Simulation summary

Compound, Space group, Case, Theory, Remark, Result
tetragonal Fr5HF4(100) slab, I4/m, 9.7 Å film, DFT-HSE06, -, film thickness t from the outermost nuclear positions 8.826 Å; shortest interatomic distance 2.845 Å
orthorhombic CsAlH2(100) slab, Cmcm, 11.9 Å film, DFT-HSE06, -, film thickness t from the outermost nuclear positions 10.97 Å; shortest interatomic distance 1.656 Å
HfNH, F-43m, "(110) surface, 10.4 Å film", DFT-HSE06, -, film thickness t from the outermost nuclear positions 9.304 Å; shortest interatomic distance 1.902 Å
BaMgBiH, P3m1, "(11-20) surface, 7.2 Å film", DFT-HSE06, -, film thickness t from the outermost nuclear positions 6.681 Å; shortest interatomic distance 1.797 Å
tetragonal Ti2Ta5(100) slab, I4/mmm, 6.5 Å film, DFT-r2SCAN, "doubtful: the cells may differ in a second way, such as a distortion that only some of them made, so their differences needn't come from the stated change", film thickness t from the outermost nuclear positions 5.248 Å
rhombohedral CaZnAsH(11-20) slab, R-3m, 6.1 Å film, DFT-HSE06, -, film thickness t from the outermost nuclear positions 4.463 Å; shortest interatomic distance 1.667 Å
tetragonal K5HBr4(110) slab, I4/mmm, 13.0 Å film, DFT-r2SCAN, -, film thickness t from the outermost nuclear positions 9.957 Å; shortest interatomic distance 2.763 Å
trigonal NaMgCuF6(11-20) slab, P312, 10.3 Å film, DFT-HSE06, -, film thickness t from the outermost nuclear positions 9.590 Å
trigonal Fe2Rh3Cu(10-10) slab, P-3m1, 3.6 Å film, DFT-PBEsol, doubtful: the cell's symmetry or starting geometry may have kept it from a lower structure, film thickness t from the outermost nuclear positions 2.565 Å
tetragonal Cr2Rh3(101) slab, I4/mmm, 7.8 Å film, DFT-r2SCAN, doubtful, film thickness t from the outermost nuclear positions 7.323 Å
orthorhombic RbHS(100) slab, Cmcm, 7.3 Å film, DFT-HSE06, -, film thickness t from the outermost nuclear positions 6.638 Å; shortest interatomic distance 1.336 Å
monoclinic CsAsH2(010) slab, Cm, 5.9 Å film, DFT-HSE06, -, film thickness t from the outermost nuclear positions 4.713 Å; shortest interatomic distance 1.520 Å